AlN, interstitial platinum atom (Ptᵢ), uncharged by DFT-PBEsol => distance from Pt to N (the nearest N) 1.98 Å, stretching force constant between Pt and N (the nearest N) 18.6 eV/Å², distance from Pt to N (the 2nd nearest N) 2.09 Å, stretching force constant between Pt and N (the 2nd nearest N) 11.7 eV/Å², distance from Pt to Al (the nearest Al) 2.21 Å, stretching force constant between Pt and Al (the nearest Al) 15.8 eV/Å²